Q: What does r2SCAN+D3(BJ)-ATM+SOC give for MoTa4Ti (C2/m) (+1.5% uniaxial strain along [100])?
A: The density of states within about 0.2 eV of the Fermi energy is 1.224 states/eV per atom, the strain-induced change in total energy is 2.139 meV per atom and the applied uniaxial stress (σ > 0 for tension) is 2.602 GPa.

Q: What does r²SCAN give for InFeBa2O6 (Fm-3m) (remark: not the ground state)?
A: The density of states within about 0.2 eV of the Fermi energy is 0.141 states/eV per atom and the spin polarisation of the electronic states near the Fermi level is -71.33 %.

Task: estimate the r2SCAN+SOC result for InTi2ScC (P4/mmm).
Answer: density of states within about 0.2 eV of the Fermi energy 0.627 states/eV per atom

Task: estimate the r²SCAN result for InZrLu2 (P4/mmm) (on the lattice of Sc2ZrIn).
Answer: density of states within about 0.2 eV of the Fermi energy 0.802 states/eV per atom